Calculated properties

MoOCl4/Si-terminated Mo3Si(110) with an H precoverage of 14.8 nm⁻², cell cross-section 1.35 nm^2
functional: rev-vdW-DF2
remark: the layer rearranges into a higher form than its reference, and a lower one may exist; it may split as it lands
sum of net atomic Bader charges over the adsorbate: -2.25 e
ΔWF on adsorption: 0.32 eV
highest harmonic wavenumber of the adsorbate: 627 1/cm

SiH2Cl adsorbed on the mixed nickel/silicon-terminated (111) face of NiSi already carrying 7.8 nickel adatoms per square nanometer, cell cross-section 1.16 nm^2
functional: rev-vdW-DF2
remark: an adsorbed state may be short-lived
sum of net atomic Bader charges over the adsorbate: -0.07 e
ΔWF on adsorption: 0.03 eV
highest harmonic wavenumber of the adsorbate: 2135 1/cm

RhCl(CO) adsorbed on the Si-terminated (011) surface of MnP-type RhSi (axes b < a < c) with 3.8 Cl per nm² adsorbed beforehand, cell cross-section 1.58 nm^2
functional: rev-vdW-DF2
sum of net atomic Bader charges over the adsorbate: -0.66 e
ΔWF on adsorption: 0.08 eV
highest harmonic wavenumber of the adsorbate: 2016 1/cm

H adsorbed as a single atom on RhAl(110) with Al/Rh termination and 3.0 AlCl units per nm² preadsorbed, cell cross-section 1.01 nm^2
functional: rev-vdW-DF2
remark: the search may have missed a lower arrangement of the layer
sum of net atomic Bader charges over the adsorbate: -0.31 e
ΔWF on adsorption: -0.07 eV
highest harmonic wavenumber of the adsorbate: 1100 1/cm

adsorbed F atom on F-precovered Ru(0001), precoverage 11.8 × 10¹⁴ cm⁻², cell cross-section 1.02 nm^2
functional: rev-vdW-DF2
sum of net atomic Bader charges over the adsorbate: -0.57 e
ΔWF on adsorption: 0.47 eV
highest harmonic wavenumber of the adsorbate: 405 1/cm

Si2Cl6 on Si-terminated CoSi2(111) with 16.1 preadsorbed Si atoms per nm², cell cross-section 1.12 nm^2
functional: rev-vdW-DF2
sum of net atomic Bader charges over the adsorbate: -0.08 e
ΔWF on adsorption: -0.12 eV
highest harmonic wavenumber of the adsorbate: 582 1/cm

Al(CH3)2Cl/Al-terminated Al3Ta(110) with an Ta precoverage of 17.9 nm⁻², cell cross-section 1.4 nm^2
functional: rev-vdW-DF2
remark: a bond is so stretched that an adsorbate may be little more than its pieces; an adsorbed state may be short-lived; it may split as it lands
sum of net atomic Bader charges over the adsorbate: -0.75 e
ΔWF on adsorption: -0.27 eV
highest harmonic wavenumber of the adsorbate: 2981 1/cm

CH3CH2CH2CH adsorbate on Ir(100)
functional: rev-vdW-DF2
sum of net atomic Bader charges over the adsorbate: -0.13 e
ΔΦ_ads at an area of 1.19 nm² per adsorbate: -0.48 eV
highest harmonic wavenumber of the adsorbate: 3012 1/cm

Zr(CH2)(CH3)Cp2 adsorbed on Al-terminated D023-ZrAl3(110)
functional: rev-vdW-DF2
sum of net atomic Bader charges over the adsorbate: -0.93 e
ΔΦ_ads at an area of 2.45 nm² per adsorbate: -0.49 eV
highest harmonic wavenumber of the adsorbate: 3156 1/cm

Hf(HCl)Cp(NH)Cl adsorbed on Hf/N-terminated HfN(100)
functional: rev-vdW-DF2
remark: some starts fell apart, so it may be short-lived
sum of net atomic Bader charges over the adsorbate: -1.97 e
ΔΦ_ads at an area of 1.03 nm² per adsorbate: 0.08 eV
highest harmonic wavenumber of the adsorbate: 3428 1/cm

CoCp2 adsorbed on a free monolayer of WSe2, molecular adsorption, coverage 0.66 nm⁻²
functional: r2SCAN+rVV10
remark: the gap nearly closes, so it's sensitive to the cell and method
adsorbate charge state from Bader charge analysis (net charge, electron gain negative): 0.13 e
adsorbate-induced shift of the vacuum level: -0.58 eV
adsorbate magnetic moment, Hirshfeld spin analysis, magnitude: 0.83 μB

Zr(NMe2)4 adsorbed on Ge(100)-(2×1), with one OH and one H on each dimer, and every OH on the same side of the row, coverage 0.78 per nm², intact
functional: r2SCAN+rVV10
remark: at best metastable, as a reacted form is lower in r2SCAN+rVV10
adsorbate charge state from Bader charge analysis (net charge, electron gain negative): 0.05 e
adsorbate-induced shift of the vacuum level: 0.13 eV